First-principles data

compound; space group; theory; remark; enthalpy of formation [eV atom⁻¹]
Al4 C5 Nb1; I4/m, tetragonal; r2SCAN+SOC; doubtful: it includes the strain energy of another functional's geometry; 0.20
VB4; Immm; RPA@PBEsol; doubtful: it includes the strain energy of another functional's geometry; -0.27
Sc3Zr3MnSb2; P-62m; PBEsol; -; -0.55
ordered GeSe₀.₅S₁.₅; Pmc2₁, orthorhombic; LDA; -; -0.14
Mo2 Re1 S3 Se3; Cm, monoclinic; r2SCAN+D3(BJ); -; -0.70
Al2 Cu2 Ir1 Pt1 Ti2; P4̄m2, tetragonal; LDA; doubtful: it includes the strain energy of another functional's geometry; -0.70
O2 S3 Sr2 Y2; C2/m, monoclinic; PBEsol; -; -2.63
Ta2AgCo3Ni2; Cmmm; MACE-MPA-0 (machine-learned potential); -; -0.09